r2SCAN+rVV10 run on clean (0001) surface of ruthenium, N atom (in C6H6N; bonded to H and C, and to Ru of the surface) of the adsorbed product of the step aniline → NHPh* + H* (aniline dissociates at a bond to H), coverage 0.99 per nm² (remark: the product may have lower forms) finished: N-H bond distance = 1.02 Å, N-C bond distance = 1.36 Å, N–Ru bond length to the surface = 2.12 Å, height above the topmost non-hydrogen atom of the adsorbate-free surface = 2.2 Å
transition-state theory on optB88-vdW//r2SCAN+rVV10 run on amorphous Al2O3 with 7.2×10¹⁴ OH/cm², reaction [C4H9O3P]H* + HfCl4 → [C4H9O3P]HfCl3* + HCl at a full inhibitor layer of butylphosphonic acid (bound by BuPO3H2 + OH* → PC4H10O3* + H2O; 5.4 per nm²), less one molecule per cell,, 1.11 nm² cell, gas at 10 Pa (remark: not checked against measurements; one patch of a glass that a learned potential made; the reference layer relaxed to a lower form; the slab has a lower form; with estimated vibrations) finished: activation energy for reaction out of the adsorbed state from the Arrhenius equation at 250 °C = 0.62 eV, log10 of the rate constant from the adsorbed state in s⁻¹ at 250 °C = 7.1, log10 of the reaction probability at 250 °C = -1.5